crystal; case; functional; remark; initial-state In 1s binding-energy shift (relative to its element's mean in the defect-free film) [eV]; initial-state In 1s binding-energy shift (relative to the same atom without the defect) [eV]
am-In2O3; "In atom (bonded to 5 O; 3.78 Å from the defect) at an O vacancy holding two H (charge 0; as two H on metals; the missing O was bonded to 4 In; nearest metals In at 1.8 Å, In at 2.4 Å, In at 2.5 Å, In at 3.1 Å and In at 3.7 Å)"; r2SCAN; "not checked against measurements; a learned potential made the glass; with the core hole its sign may differ"; 0.16; 0.08
amorphous indium gallium oxide with an atomic In:Ga ratio of 3:1; "In atom (bonded to 6 O; 3.59 Å from the defect) at an O vacancy holding one H (charge -1; as H on metal; the missing O was bonded to 4 In; nearest metals Ga at 1.6 Å, In at 2.2 Å, In at 2.3 Å, In at 2.6 Å and In at 3.7 Å)"; r2SCAN; "not checked against measurements; a learned potential made the glass; it may ionize in a larger cell; metals trap two of the electrons, and in HSE06 such forms are almost never as stable as charge +1; without the cell's charged background, about 0.2 eV higher per unit of positive charge; with the core hole its sign may differ"; 0.33; 0.13
amorphous In-Ga-Zn oxide (In:Ga:Zn = 4:1:1); "In atom (bonded to 5 O; 3.62 Å from the defect) at an O vacancy holding one H (charge +1; as H on metal; the missing O was bonded to 1 In and 2 Ga; nearest metals Ga at 1.8 Å, In at 2.3 Å, Ga at 2.7 Å, In at 3.6 Å and In at 3.6 Å)"; r2SCAN; "not checked against measurements; a learned potential made the glass; without the cell's charged background, about 0.2 eV higher per unit of positive charge; with the core hole its sign may differ"; 0.14; -0.03
a-InGaZnO (In:Ga:Zn = 3:1:2); "In atom (bonded to 4 O and 1 H; to 5 O without the defect; 2.16 Å from the defect) at an O vacancy holding one H (charge +1; as H on metal; the missing O was bonded to 2 In and 1 Ga; nearest metals Ga at 1.8 Å, In at 2.2 Å, In at 2.4 Å, Ga at 3.4 Å and Zn at 3.5 Å)"; r2SCAN; "not checked against measurements; a learned potential made the glass; without the cell's charged background, about 0.2 eV higher per unit of positive charge; with the core hole its sign may differ"; 0.97; 0.60